Simulation summary

Compound; Symmetry; Case; Theory; Remark; Result
O interstitial at the Σ3 (111)[1-10] symmetric tilt grain boundary in CsCl-type NiAl; -; one segregated atom for every 0.57 nm² of boundary; r²SCAN; not checked against measurements; "Rice-Wang change in the work of separation per solute atom (negative if embrittling) (solute at its most stable site on either fracture surface) -1.14 eV; change in the work of separation per area (solute at its most stable site on either fracture surface) -0.32 J/m²; free-surface segregation energy from an interstitial site in bulk NiAl (negative if bound) (solute at its most stable site on either fracture surface) -2.55 eV"
reaction Mo(CH2CHCH2)Cp(CO)2* + H* → MoCp(CO)2* + CH3CHCH2* on Mo(110); -; -; rev-vdW-DF2; "this method missed its lab check; only an estimate, as no saddle converged"; activation barrier from the separately adsorbed reactants 1.66 eV
anatase (TiO2)_8 containing 2 substitutional Ge at Ti positions; -; SG C2/m, 1 SQS cell, unstressed; GGA-PBEsol; not checked against measurements; "lowest zone-center optical phonon (24-atom cell, no LO-TO splitting) 67 cm-1; highest zone-center optical phonon (24-atom cell, no LO-TO splitting) 810 cm-1"
a free-standing (110) film of 12 cation layers cut from polar orthorhombic (Pca21) ZrO2; -; polar axis c, bare; r2SCAN+rVV10; not checked against measurements; "mean bond length of O bound to 2 cations (at the surface) 2.01 Å; mean Bader charge of O bound to 2 cations (at the surface) -1.26 e; mean bond length of O bound to 3 cations (at the surface) 2.12 Å; mean Bader charge of O bound to 3 cations (at the surface) -1.32 e"
amorphous HfO2 with 6.7 OH per nm²; -; "reaction O-[C5H13O2Si]* + Ru(EtCp)2 → O-Ru(EtCp)* + [C5H13O2Si]EtCp* (Ru(EtCp)2 = bis(ethylcyclopentadienyl)ruthenium) at a full inhibitor layer of trimethoxy(propyl)silane (bound by Si(nPr)(OMe)3 + H* → SiC5H13O2* + CH4O; 2.5 per nm²), less one molecule per cell,, 1.19 nm² cell, gas at 10 Pa"; transition-state theory on rev-vdW-DF2//r2SCAN+rVV10; "not checked against measurements; from a constrained structure, not a true saddle; one patch of a glass that a learned potential made; with estimated vibrations"; log10 of the rate constant of the reaction from the adsorbed state in s⁻¹ (250 °C) -41.1
Q³ α-cristobalite SiO2(101) surface (4.9 SiOH nm⁻²); -; band of the O-H stretch of OH bonded to Si (2 modes per cell) at the reacting site before the step O-H* + RuCp2 → O-Ru(C5H5)* + CpH, 1.6 nm² surface cell; r2SCAN+rVV10; -; "mean length of the stretching bonds 0.964 Å; Cartesian force constant between the bond's two atoms (along the bond) 48.9 eV/Å²"
Ru(CH2CHCH2)* → Ru* + CH2CHCH2* on the Ru(0001) surface; -; -; non-spin-polarized r2SCAN+rVV10//rev-vdW-DF2; "the same calculation in rev-vdW-DF2 missed its lab check; these minima needn't be the lowest"; "forward barrier from the local minimum just before the transition state 0.136 eV; reverse barrier from the local minimum just after the transition state -0.006 eV"
amorphous InGaZnO4; -; "O atom (bonded to 2 In and 2 Zn; 3.33 Å from the defect) at an O vacancy (charge 0; the missing O was bonded to 1 In, 1 Ga and 1 Zn; nearest metals In at 1.6 Å, Ga at 1.7 Å, Zn at 2.2 Å, Zn at 3.0 Å and Ga at 3.6 Å)"; LAK on r2SCAN geometries; "such values missed their lab check; a learned potential made the glass"; quadrupole coupling C_Q of ¹⁷O 1.82 MHz
diamond cubic elemental silicon; Fd-3m; pair made of a Cu interstitial defect and Zn at a substitutional site, charge 0, spin 1/2, about Cs symmetry, nucleus: Si with 3 Si at 2.34 to 2.36 Å, 1 Cu at 2.53 Å and 1 Zn at 2.55 Å, with the most spin, mean of 2 alike; HSE; the isotropic part lacks core polarization; "isotropic ²⁹Si hyperfine coupling a -70.3 MHz; axial ²⁹Si hyperfine coupling b (A∥ = a + 2b) -22.7 MHz"
gas-phase reaction Sc(dmamp)3 → Sc(dmamp)2 + dmamp; -; dmamp: 1-dimethylamino-2-methyl-2-propoxo; a collision-limit estimate on ωB97M(2)//PBE0-D3(BJ); "not checked against measurements; the functionals disagree widely"; "log10 of an upper bound on the high-pressure rate constant in s⁻¹ (200 °C) -37.3; log10 of an upper bound on the high-pressure rate constant in s⁻¹ (300 °C) -26.9; log10 of an upper bound on the high-pressure rate constant in s⁻¹ (400 °C) -19.6"
NH2/NH-terminated amorphous Si3N4 (4.3 NH2/nm², 4.3 NH/nm²); -; reaction N-H* + Mo(C6H6)2 → N-Mo(C6H6)(C6H6·H)*, 1.16 nm² slab cell, gas phase at 10 Pa; transition-state theory on ωB97M-V//r2SCAN+rVV10; "r2SCAN+rVV10 missed its lab check on sticking probabilities; a lower path may exist; a structure isn't fully relaxed; an approximate top, which may be no true saddle; its edge-sharing tetrahedra may be unusually reactive; one patch of a glass that a learned potential made; the product can fall back, so it assumes a further step that takes 1 s; the slab has a lower form"; "log10 of the net rate per site in s⁻¹, ignoring competing reactions (150 °C) -19.4; log10 of the net rate per site in s⁻¹, ignoring competing reactions (250 °C) -18.4; log10 of the net rate per site in s⁻¹, ignoring competing reactions (350 °C) -17.6; log10 of the net rate per site in s⁻¹, ignoring competing reactions (450 °C) -17.1"
a-InGaZnO (In:Ga:Zn = 5:1:3); -; "O atom (bonded to 3 In and 2 Zn; 3.04 Å from the defect) at interstitial H (charge +1; as a hydroxyl; nearest metals In at 2.5 Å, In at 2.6 Å, In at 2.7 Å, In at 2.7 Å and In at 3.0 Å)"; r²SCAN; "not checked against measurements; a learned potential made the glass; without the cell's charged background, about 0.2 eV higher per unit of positive charge; with the core hole its sign may differ"; "initial-state O 1s binding-energy shift (relative to its element's mean in the defect-free film) 0.67 eV; initial-state O 1s binding-energy shift (relative to the same atom without the defect) 0.34 eV"
cassiterite (tin(IV) oxide); -; F interstitial defect, in the lowest-energy configuration along its migration path; GGA-PBEsol; not checked against measurements; "lowest principal value of the elastic dipole (positive if it expands the crystal) (charge -1, Fermi level at the valence band top) 1.1 eV; middle principal value of the elastic dipole (positive if it expands the crystal) (charge -1, Fermi level at the valence band top) 2.0 eV; highest principal value of the elastic dipole (positive if it expands the crystal) (charge -1, Fermi level at the valence band top) 3.9 eV"
P21/c monoclinic phase of Hf0.5Zr0.5O2 with Sc dopants at 6.25% of cation sites and charge-neutralizing O vacancies at 1.56% of sites; -; ε_xx = ε_yy = 0% referred to the polar phase's (001) plane, this phase's own lowest-energy orientation, one SQS realization, Hf15Zr15Sc2O63; r2SCAN+rVV10; not checked against measurements; "mean static permittivity (at fixed strain) 18.2; static permittivity normal to the film (at fixed strain, with its long axis along the film's normal and its twofold axis in the film's plane) 15.5; mean optical permittivity 4.71; lowest principal static permittivity (at fixed strain) 15.2; middle principal static permittivity (at fixed strain) 19.5; highest principal static permittivity (at fixed strain) 19.9"
tungsten silicide; -; step running along the [1-10] direction on the (110) facet, C11b structure, unreconstructed, one layer high, from the vicinal (2 2 -1) surface with terraces 15.6 Å wide, lowest-energy edge termination in PBEsol at midway chemical potentials, whose least coordinated atom is Si with 5 neighbours, with 1 more Si atom per period than the crystal and its terraces would have; GGA-PBEsol; -; "lowering of the step energy by relaxation (per period) 64 meV; number of missing neighbours per period (within 3.13 Å, beyond the terraces') 4; step period 4.53 Å; step height 2.27 Å"
RuAl(110) (clean surface); -; "Si atom (bonded to N and 3 C; one of 2 alike) of intact adsorbed SiMe3(NHSiMe3), adsorbate coverage of 1.00 per nm²"; RPBE ΔSCF on r2SCAN+rVV10 geometries; "not checked against measurements; at best metastable, as a reacted form is lower; the hole is probably overscreened in this small cell"; core-level Si 2p3/2 binding-energy shift (relative to Si bonded to N and 3 C in gaseous SiMe3(NHSiMe3), after adding the adsorbate-free surface's work function) -0.50 eV
lone Mo adatom on the Ti-alloyed Ta(110) surface, with Ti in 25% of top-layer sites; -; -; GGA-PBEsol; "not checked against measurements; the added element's arrangement is assumed"; hopping diffusion barrier in the easiest direction 0.697 eV
a-InGaZnO (In:Ga:Zn = 1:3:6); -; O atom (neighbours Ga at 1.82 Å (which has 4 O), In at 2.03 Å (5 O), Zn at 2.16 Å (5 O)), non-defective cell, melt-quench realization 1, spectrum broadened by 1 eV, photon energies calibrated using the experimental ZnO peak; r2SCAN with half a core hole; "such values missed their lab check; a learned potential made the glass"; "onset of the O K-edge absorption (where the cross-section reaches 0.25 Mb) 531.29 eV; centroid of the O K-edge absorption (over 528 to 548 eV) 538.68 eV; peak energy of the O K-edge absorption (1st of 3 peaks) 536.3 eV; peak energy of the O K-edge absorption (2nd of 3 peaks) 539.6 eV; peak energy of the O K-edge absorption (3rd of 3 peaks) 546.0 eV"
an O vacancy near the interface of amorphous SiO2 on amorphous InGaZnO4 (model 2); -; 0.5 Å into the amorphous InGaZnO4 from interface 2, at a site bonded to 2 In + 1 Si; HSE; one site in one model; "net spin moment (charge state 0) 0.00 μB; shortest distance across the vacancy, Si-In (charge state 0) 2.67 Å"
dissociation of adsorbed SiHN(CH3)2 into adsorbed SiN(CH3)2 and adsorbed H on the Ru/Si-terminated (110) surface of CsCl-type RuSi; -; -; harmonic transition-state theory on optB88-vdW//rev-vdW-DF2; the same calculation in rev-vdW-DF2 missed its lab check on barriers; "log10 of the forward rate constant in s⁻¹ (200 °C) 9.9; log10 of the forward rate constant in s⁻¹ (300 °C) 10.8; log10 of the forward rate constant in s⁻¹ (400 °C) 11.4; log10 of the backward rate constant in s⁻¹ (300 °C, per site at unit coverages) 10.2"
aqueous cleavage of the Si-O bond of SiH2(OSiH3)-OSiH3 (a cluster model of hydrogen silsesquioxane) by acid hydrolysis with H3O⁺; -; microsolvated by 3 extra waters, 1 mol/L etchant, associative route; ωB97M-V/C-PCM//B3LYP-D4; "this method missed its lab check; probably too high, as the hydronium must stay beside the bond"; "Gibbs energy barrier at 25 °C (largest rise from the reactants or any minimum reached first) 81.4 kJ/mol; log10 of the Eyring rate per bond in s⁻¹ (25 °C, 1 mol/L of etchant) -1.5"
W native oxide, modeled as a-WO3 with 4.1 OH/nm²; -; full inhibitor layer of butanethiol (bound by BuSH + OH* → C4H9S* + H2O), 1.46 nm² surface unit cell, packing density 4.1 molecules/nm²; HSE06-D3(BJ)//r2SCAN+rVV10; "r2SCAN+rVV10 missed its lab check on layers' densities and losses; one patch of a glass that a learned potential made; the full layer is unfavourable at 200 °C and 100 Pa; this layer may not form"; "mean reaction energy per molecule 0.02 eV; reaction energy of putting back the most weakly held molecule 0.11 eV"
stack of two identically oriented 1H-MoSe2 monolayers with no lateral offset; -; site letters run upward through the stack, cations lowercase and anions uppercase; r2SCAN+rVV10; not checked against measurements; "energy relative to AbA BcB stacking 71.68 meV per unit cell; interlayer spacing between the facing atomic planes 3.874 Å"
YCoGe2; Cmcm; r2SCAN structure, axes c < a < b; LAK; -; "product ρλ of resistivity and mean free path (constant mean free path, along a) 11.6 ×10⁻¹⁶ Ω m²; product ρλ of resistivity and mean free path (constant mean free path, along b) 37.9 ×10⁻¹⁶ Ω m²; product ρλ of resistivity and mean free path (constant mean free path, along c) 9.34 ×10⁻¹⁶ Ω m²; product ρλ of resistivity and mean free path (constant mean free path, from the conductivity's mean over directions) 13.7 ×10⁻¹⁶ Ω m²"
H* on Cu(110); -; most favorable site, 1.8 H atoms nm⁻²; RPBE on rescaled rev-vdW-DF2 geometries; the same calculation in rev-vdW-DF2 missed its lab check on pure metals; adsorption energy (H taken from gaseous ½ H2, negative if exothermic) 0.04 eV
isolated neutral Mn–Lu diatomic system; -; lowest-lying state found, unrestricted orbitals; scalar-relativistic MP2; unlike r2SCAN's; "net number of unpaired spins (0.3 Å apart) 0.00; net number of unpaired spins (0.35 Å apart) 0.00; net number of unpaired spins (1.5 Å apart) 0.00; net number of unpaired spins (2 Å apart) 0.00"
gas-phase reaction GeCl4(C2H4) → GeCl4 + C2H4; -; -; PBE0-D3(BJ); a ligand is only loosely held; "shortest Ge-C distance to the leaving ligand in the reactant 3.985 Å; longest Ge-C distance to the leaving ligand in the reactant 3.991 Å; total Wiberg-Mayer bond order to the leaving ligand 0.00; Bader charge on the leaving ligand in the reactant 0.01 e; electronic dissociation energy to unrelaxed fragments 11 kJ/mol"
O loss from HfO(OH)2⁺ to give Hf(OH)2⁺ in the gas phase; -; -; ωB97M-V//ωB97X-D3(BJ); not checked against measurements; dissociation energy at 0 K 4.35 eV
amorphous Ga-Zn oxide (Ga:Zn = 1:5); -; "O atom (bonded to 4 Zn; 3.16 Å from the defect) at an O vacancy (charge +2; the missing O was bonded to 1 Ga and 2 Zn; nearest metals Zn at 2.3 Å, Zn at 2.6 Å, Zn at 2.7 Å, Zn at 2.7 Å and Ga at 3.1 Å)"; r²SCAN; "such values missed their lab check; a learned potential made the glass; includes a lasting rearrangement of the glass"; "quadrupole coupling C_Q of ¹⁷O -2.63 MHz; field-gradient asymmetry η 0.45"
homolytic cleavage of the Re–I bond in gaseous ReI; -; -; ωB97M-V//ωB97X-D3(BJ); "not checked against measurements; includes a large, rough spin-orbit shift; a ground state's spin is unsure"; bond dissociation energy at 0 K 1.70 eV
interstitial B at the Σ11 (113)[1-10] STGB in CaF2-type CoSi2; -; one segregated atom for every 0.94 nm² of boundary; GGA-PBEsol; not checked against measurements; segregation energy from an interstitial site in bulk CoSi2 (negative if bound) (most stable site) -1.51 eV
gas-phase reaction NbBr2 → NbBr + Br; -; -; a collision-limit estimate on ωB97M(2)//PBE0-D3(BJ); not checked against measurements; "log10 of an upper bound on the high-pressure rate constant in s⁻¹ (200 °C) -32.3; log10 of an upper bound on the high-pressure rate constant in s⁻¹ (300 °C) -23.9; log10 of an upper bound on the high-pressure rate constant in s⁻¹ (400 °C) -17.9"